DFT results

1. CdZn3Se2Te2 (R3m), +1.5% uniaxial strain along [11-20]: DSH calculated Eg (direct) 1.160 eV
2. RbInAsH (P3m1): optPBE-vdW (remark: without LO-TO splitting) highest Γ-point phonon frequency 1322 cm-1
3. In₂Pt₃Sr (P6/mmm): HISS calculated band-gap energy 0.00 eV
4. RhKSSe (R3m): DFT (LDA) calculated band-gap energy 0.84 eV
5. Pt₅Mo (P6̄2m): hybrid DFT (HSE06) cell volume per atom 15.1 Å³ per atom
6. MoNb₃W₄ (Cm), +1.5% biaxial strain parallel to (001), zero out-of-plane strain: DFT-PBEsol electronic density of states near the Fermi level (within about 0.2 eV) 0.489 states/eV per atom, ΔE vs. the undeformed cell 13.11 meV/atom, average in-plane stress (tensile positive) 8.345 GPa
7. MoB₂ (P6₃/mmc): WC (remark: doubtful: it includes the strain energy of another functional's geometry) formation enthalpy -0.51 eV atom⁻¹; vs experiment: MoB2 (hexagonal, P6/mmm): formation enthalpy = -96.3 kJ/mol, or -0.333 eV/atom (298 K)
8. Au₄H₄SeS₃ (Cm), -2.4% isotropic strain within the (100) plane: r2SCAN+D3(BJ)-ATM ΔE vs. the undeformed cell 1.130 meV/atom, average in-plane stress (tensile positive) -0.404 GPa